First-principles data

molybdenum (Mo) (Im-3m), isolated 1.18 nm thick (111) slab, 13 atomic layers thick, top surface covered by an ordered chlorine overlayer at 5.8 atoms nm⁻², T = 300 K, current ∥ [1-21]
functional: DFT-r2SCAN
remark: not checked against measurements
ballistic conductance per width G/W at -0.2 eV relative to the Fermi level: 6.55 G₀/nm
ballistic conductance per width G/W at -0.1 eV relative to the Fermi level: 6.15 G₀/nm
ballistic conductance per width G/W at +0.1 eV relative to the Fermi level: 6.65 G₀/nm
ballistic conductance per width G/W at +0.2 eV relative to the Fermi level: 4.89 G₀/nm

gas-phase protolysis InCp + CH3C(O)OH → In(CH3C(O)O) + CpH
functional: r2SCAN-D4//ωB97X-D3(BJ)
ΔH_rxn at 298 K: 1.8 kJ/mol

cubic yttria, Ni_{Y}, Y site with 6 O ligands, mean bond length 2.28 Å, net spin moment 1 μB when the charge is 0 and 2 μB when it is -1
functional: DFT-HSE06
remark: from an extrapolated curve; such values missed their lab check
reorganisation energy λ for q = 0, starting at the q = -1 equilibrium geometry: 1.13 eV
mean number of phonons emitted (Huang–Rhys factor) on relaxing in charge state 0 from the charge -1 geometry: 27

O vacancy with 2 H atoms added near the interface between orthorhombic Hf0.5Zr0.5O2(100) and amorphous Al2O3, 0.0 angstroms inside the Al2O3 (amorphous) from interface 1
functional: DFT-HSE06
remark: one site in one model; the passivant doesn't stay bonded at the defect; its depth differs with its charge; this method missed its lab check
isotropic HFCC (177Hf) of the atom with the largest spin population, charge state +3: 234.3 MHz

reactant complex of the gas-phase ligand exchange Ni(acac)2 + SiH2I2 → Ni(acac)I + SiH2IOC(CH3)(CHC(CH3)(O)), triplet; acac: acetylacetonate
functional: r2SCAN-D4//ωB97X-D3(BJ) (ωB97X-V for some structures)
remark: not checked against measurements; a ground state's spin is unsure
relative enthalpy ΔH at 298 K (isolated reactants taken as zero): -35.4 kJ/mol

SiH2Cl2 adsorbed on Si-terminated NiSi2(111) precovered with 15.6 Ni per nm², slab area 1.15 × 10⁻¹⁴ cm² per cell
functional: optB88-vdW//rev-vdW-DF2
remark: the same calculation in rev-vdW-DF2 missed its lab check on clean surfaces; an adsorbed state may be short-lived; it may split as it lands; it binds differently on the clean surface
adsorption energy penalty vs. the clean surface (positive = weaker binding): -1.21 eV

amorphous In-Zn oxide (In:Zn = 1:3), O atom (bonded to 1 In and 3 Zn; 3.19 Å from the defect) at an O vacancy holding one H (charge +1; as H on metal; the missing O was bonded to 4 Zn; nearest metals Zn at 1.9 Å, Zn at 2.0 Å, Zn at 2.0 Å, Zn at 3.0 Å and Zn at 3.5 Å)
functional: DFT-r2SCAN
remark: such values missed their lab check; a learned potential made the glass
¹⁷O quadrupole coupling C_Q (eQV_zz/h): 2.25 MHz
electric field gradient asymmetry parameter: 0.60

initially bare TiN(111), ending in Ti, then modified (N replaced by 3 Cl: 3.2 per nm²), recoil ejection of Cl from the surface, kick along the outward normal to the Cl atom, which has 3 Cl-Ti bonds to the surface and is outermost, 0.93 nm² cell at 0 K
functional: RPBE on r2SCAN geometries
remark: not checked against measurements
single-point removal energy of neutral Cl with no geometry optimization: 3.99 eV

single Cr atom adsorbed on Rh(110)
functional: DFT-PBEsol
place-exchange energy with a surface atom: -0.243 eV

a-InGaZnO (In:Ga:Zn = 4:1:1), O atom (bonded to 3 In and 1 Ga; 3.50 Å from the defect) at an O vacancy (charge +2; the missing O was bonded to 3 In and 2 Zn; nearest metals In at 2.3 Å, Zn at 2.5 Å, In at 2.5 Å, Zn at 2.5 Å and In at 2.6 Å)
functional: LAK on r2SCAN geometries
remark: such values missed their lab check; a learned potential made the glass; includes a lasting rearrangement of the glass
¹⁷O quadrupole coupling C_Q (eQV_zz/h): -1.80 MHz

an As dangling bond (backed by one As, one Ga and one In) with added NH2 near the interface of Al2O3 on As-terminated In0.5Ga0.5As(001), 1.3 Å into the In0.5Ga0.5As from interface 2, the lower As-terminated (001) face of In0.5Ga0.5As against Al2O3
functional: TASK
remark: one site in one model; a lower structure may be missing; the passivant also bonds to other atoms; the defect moves or rebonds away from this site; its depth differs with its charge; the same calculation in HSE06 missed its lab check
(0/-2) charge transition level above the VBM of In0.5Ga0.5As: 0.53 eV

amorphous Al2O3 film on amorphous InGaZn4O7, added Zn atom (bonded to 4 O at 1.92 to 2.11 Å; 2.1 Å into the amorphous Al2O3 from the interface) at Zn on Al's site (charge -1; 2.1 Å into the amorphous Al2O3 from the interface) in a stack
functional: DFT-HSE06
remark: one small model of the interface
Zn IAO charge (ground state): 1.54 e

bare AlN(10-10), ordered monolayer of the amine C12H27N (R-NH2 → RNH2*, R = dodecyl), 4.32 molecules per nm², 2 per cell
functional: r2SCAN+rVV10 on rev-vdW-DF2 geometries
remark: not checked against measurements; protons moved, so the layer isn't quite the equation's product
grafting energy per molecule from the vapour onto the ungrafted surface (favourable when negative): -3.46 eV

germanium vacancy close to the Ge(001)/Al2O3 interface, 7.6 Å inside the Ge from Ge/Al2O3 interface 1 (top (001) face of Ge), site with 4 bonds to Ge
functional: HISS
remark: one site in one model; shallow levels aren't counted; a nearby site is lower; a lower state of another sort isn't counted
thermodynamically stable charge state with the Fermi level at the Ge valence band maximum: 0.00 e
charge state of lowest formation energy at the Ge conduction band minimum: -3 e

monoclinic HfO2 (P21/c), In on Hf's site next to Mg on Hf's site, charge -1
functional: DFT-r2SCAN
Bader atomic charge at a single O site (distance to defect centre: 1.3 Å): -1.36 e
Bader atomic charge at a single O site (distance to defect centre: 1.8 Å): -0.74 e
Bader atomic charge at a single O site (distance to defect centre: 2.4 Å): -1.29 e
Bader atomic charge at a single O site (distance to defect centre: 2.7 Å): -1.38 e
Bader atomic charge at a single O site (distance to defect centre: 2.9 Å): -1.34 e
Bader charge of one O atom 3.0 Å from the defect center (lower value of the 2 types at that distance): -1.37 e

three-coordinated Si defect (2 × Si, 1 × O neighbors) near the interface of Si(001) with SiO2, 1.2 Å into the Si from interface 1, total charge 0, reaction: Si-H + HCl → Si-Cl + H2
functional: HSE06 + transition-state theory with a kT/h prefactor
remark: one path at one site in one model; not checked against measurements
decadic logarithm of the ZPVE-corrected rate constant of the reverse reaction in s⁻¹ at 125 °C: -16.4
decadic logarithm of the ZPVE-corrected rate constant of the reverse reaction in s⁻¹ at 400 °C: -4.2

reaction ZrCl4* + AlCl3* → AlCl4* + ZrCl3* on Al-terminated D023-ZrAl3(110)
functional: r2SCAN+rVV10//rev-vdW-DF2
remark: the same calculation in rev-vdW-DF2 missed its lab check; a much lower path may exist; further bonds break past the saddle
E_TS − E_IS, with the reactants adsorbed separately as the initial state: 2.05 eV

the aqueous cleavage of the Ge-Ge bond of Ge(OH)2-Ge on an edge of a ten-atom cage cut from germanium and capped with H, as on a (100) face (a cluster model of germanium) by water, 3 further explicit waters, in pure water, direct path with no adduct
functional: PBE0-D3(BJ)/SMD//B3LYP-D4
remark: this method missed its lab check; the change with temperature is unreliable; rough, as its top isn't a saddle; ωB97M-V's barriers for Ge and SiGe are far above those from measured etch rates
log10 of the Eyring rate constant per bond (s⁻¹) in pure water at 80 °C: -7.6
log10 of the Eyring rate constant per bond (s⁻¹) in pure water at 160 °C: -5.4

NH3-assisted hydrolysis of the Ge–Si bond in the SiGe cluster model GeH3-SiH3 in aqueous solution, adduct-free direct pathway, 1 M etchant, 3 added explicit waters
functional: r2SCAN-D4/SMD//B3LYP-D4
remark: this method missed its lab check; no saddle was found, so a constrained structure stands in for it
Gibbs free energy of the first transition state (Ge–O formation, Ge–Si cleavage and H transfer) relative to the separated reactants at 25 °C: 151.3 kJ/mol

HfZrO4 (P-1), interstitial Au, an ordered alloy, in the growth that favours it most, with chemical potentials relative to the elements of 0 eV for Au
functional: r2SCAN with HSE06 band edges
remark: a lower state may be missing; an unsure finite-size correction; not checked against measurements
E_form at the VBM (q = +3): -1.46 eV

Al3Ru2 (I4/mmm), Mg_{Ru}, Δμ_i ≤ 0 and vacancy E_f ≥ 0 as the only bounds on the rich limits, no limits from other compounds
functional: PBEsol on r2SCAN geometries
remark: not checked against measurements
solution energy of Mg under Ru-rich conditions, relative to bulk Mg: 1.92 eV
solution energy of Mg under Al-rich conditions, relative to bulk Mg: 0.25 eV

strontium and tungsten co-doped tetragonal-phase ZrO2 (P42/nmc), at 6.25% and 6.25% of cation sites, respectively, σ = 0, single SQS configuration, Zr28Sr2W2O64
functional: DFT (LDA)
remark: not checked against measurements
pseudocubic lattice parameter, shortest axis: 5.054 Å
median of the three pseudocubic lattice parameters: 5.098 Å
largest of the three pseudocubic cell lengths: 5.128 Å

elementary step cyclo[CH2CH2CH2CH2CH]* → cyclo[CH2CH2CH2CHCH]* + H* on the Hf/N-terminated HfN(100) surface
functional: harmonic transition-state theory on RPBE//rev-vdW-DF2
decadic logarithm of the forward rate coefficient in s⁻¹ at 200 °C: 2.4
decadic logarithm of the forward rate coefficient in s⁻¹ at 300 °C: 4.3
decadic logarithm of the forward rate coefficient in s⁻¹ at 400 °C: 5.6
log10 of the reverse reaction rate per site in s⁻¹ at unit coverages and 300 °C: 5.6

amorphous gallium-zinc oxide (1:1 Ga:Zn), O atom (bonded to 2 Ga and 2 Zn; 3.31 Å from the defect) at interstitial H (charge +1; as a hydroxyl; nearest metals Zn at 2.3 Å, Ga at 2.6 Å, Ga at 2.6 Å, Zn at 2.6 Å and Zn at 2.7 Å)
functional: LAK on r2SCAN geometries
remark: such values missed their lab check; a learned potential made the glass
¹⁷O quadrupole coupling C_Q (eQV_zz/h): -1.90 MHz